Computed values

formula & space group & system & method & atomic volume [A^3/atom] \\
\hline
Ir5Ni & No. 123 & (110) biaxial strain, ε = -1% & SevenNet-0 (machine-learned potential) & 13.9 \\
La2In3Ge & Pmm2 & - & HSE & 27.7 \\
AsSO3F & P21/m & - & DFT-LDA & 14.6 \\
Ru7Pt & Fmm2 & - & DFT-LDA & 13.3 \\
HgCP2 & No. 14 & - & r2SCAN+rVV10 & 22.6 \\
WMo5Pt2 & No. 115 & - & BEEF-vdW & 15.9 \\
SrHfP2O8 & P-3 & - & BLYP & 14.8 \\
TiTaNb & No. 156 & - & PET-OMat-S (machine-learned potential) & 17.9 \\
Mo4Si2CN & No. 164 & - & optB86b-vdW & 12.6 \\
Nb2Ti2C3 & R3m & - & r²SCAN & 12.0 \\
K3Sc3TeSe5 & Cm & - & TM & 26.6 \\
Ta5NbN6 & No. 44 & - & LAK & 11.7 \\